Calculations on near-interfacial V_O in an amorphous HfO₂/InGaZn₄O₇ bilayer, both layers amorphous (5.1 Å from interface 2 in a-InGaZn₄O₇, coordinated by 2 Ga and 2 Zn) with TASK (remark: one site in one model; the glass itself may hold the carrier; the defect moves or rebonds away from this site; a lower structure may be missing; the same calculation in HSE06 missed its lab check) yield a +2/0 trap level above the valence band edge of amorphous InGaZn₄O₇ of 2.20 eV.